First-principles data

diamond cubic Si, substitutional carbon adjacent to substitutional antimony, charge -1, Cs but nearly C3v symmetry, local vibrational mode: the 2nd highest of 2 / HSE06 at r²SCAN's lattice / ω_harm (64-site cell, 1 k-point): 729 cm^-1
amorphous SiO2 with 4.1 OH per nm², gain peak (mostly the Si-O stretch of O bonded to two Si) in the infrared difference spectrum (after less before, reacting groups only, field normal to the surface, 20 cm-1 line width) of the step O-H* + SiH3(NiPr2) → O-SiH3* + HNiPr2, 1.5 nm² cell / r²SCAN+rVV10 (remark: such values missed their lab check in r2SCAN+rVV10; one small patch, and a learned potential made the glass; the product may have lower forms) / vibrational frequency in the harmonic approximation: 1122 cm^-1
β-Si3N4 (P6_3/m), substitutional germanium on the silicon site adjacent to silicon on the nitrogen site, charge +3, Cs symmetry, local vibrational mode: the highest of 4, mainly a stretch of N-Si / DFT-r2SCAN (remark: may lie within the host's longitudinal optical band) / vibrational frequency in the harmonic approximation: 1142 cm^-1 / harmonic vibrational frequency with silicon-30 substituted for the defect's silicon-28 atom: 1137 cm^-1
m-HfO2, substitutional barium on the hafnium site adjacent to hydrogen in an interstitial position, charge -1, C1 symmetry, local vibrational mode: the highest of 2, mainly a stretch of O-H / RPBE at r²SCAN's lattice / vibrational frequency in the harmonic approximation: 3488 cm^-1
GaN(0001) surface with 75% of the surface Ga sites terminated by OH and 25% by H2O, band of the torsion of OH2 bonded to Ga (mixed with the bend of OH bonded to Ga; the highest in wavenumber of 3 such; one mode per cell), 1.0 nm² cell / DFT-PBEsol (remark: the slab has an unscreened polarization field) / vibrational frequency in the harmonic approximation: 910 cm^-1
α-Al2O3 (R-3c), oxygen vacancy adjacent to hydrogen in an interstitial position, charge +1, C2 symmetry, local vibrational mode: the 2nd highest of 3 / RPBE at r²SCAN's lattice (remark: the H fills the vacancy) / vibrational frequency in the harmonic approximation: 1138 cm^-1